Calculated properties

* one H2S molecule on free-standing graphene with a single-ring six-atom vacancy cluster edged by 6 C-H groups (one H per rim carbon), at the saddle point for passage through the sheet: r2SCAN+rVV10 longest S-H bond length in the molecule 1.337 Å, widening of the opening (mean in-plane move of the nearest atoms away from the guest) 0.13 Å, largest displacement of an atom of the sheet 1.26 Å, deformation energy of the sheet 1.29 eV, net spin moment 0.00 μB